B6BeC [C2/m]
functional: r2SCAN
calculated VBM–CBM gap: 0.91 eV

AgLa2AuO6 [Pma2], temperature: 300
functional: Boltzmann equation in PET-MAD, on a structure that the potential relaxed and DFT didn't
MLIP-BTE ⟨κ_lat⟩ at 300 K: 7.47 W/mK
lattice thermal conductivity along the most conductive direction at 300 K from the Boltzmann transport equation with a machine-learned potential: 9.81 W/mK
lowest directional lattice thermal conductivity at 300 K from the Boltzmann transport equation with a machine-learning interatomic potential: 6.29 W/mK
lattice thermal conductivity anisotropy ratio κ_max/κ_min at 300 K (BTE, machine-learned potential): 1.56
direction-averaged LTC in the isotopically pure limit at 300 K (MLP-based phonon BTE): 7.48 W/mK
mean relative phonon linewidth at 300 K (BTE, machine-learning potential): 1.69 %